[r2SCAN] Ga4N3P (space group P-43m, cubic), at the lattice parameters of Al4N3P: average nearest-neighbor distance ⟨d_NN⟩ = 1.994 Å, Ga-site bond length averaged over the 4 nearest neighbours = 2.020 Å
[PBEsol] HfNF (space group F-43m): conduction-band effective mass = 1.07 m_e
[LDA] ordered InBr0.25Cl0.25I0.5 (space group Cm, monoclinic), under an applied pressure of 0.5 GPa: V/N = 30.3 Å³ per atom
[LDA] ordered W0.5Mo0.5STe (space group P3m1, trigonal), ε_[1-100] = -1.6%, uniaxial (remark: doubtful: the gap is so narrow that the bands may be crossed or inverted): calculated smallest direct gap = 1.325 eV